compound; case; method; remark; relative IS energy (reference: neutral dangling bond alone + H2 gas + hole at Ev of Si0.5Ge0.5) [eV]
a Si dangling bond (backed by one Ge, one O and one Si) near the interface of HfO2/SiO2 on Si0.5Ge0.5(001) strained to Si; 0.4 Å into the Si0.5Ge0.5 from interface 4, the lower (001) face of Si0.5Ge0.5 against SiO2, total charge +1, reaction: Si-H + H on an anion → bare Si + H2; DFT (r2SCAN); "one path at one site in one model; the reactants have a lower arrangement; the same calculation in HSE06 missed its lab check"; 0.15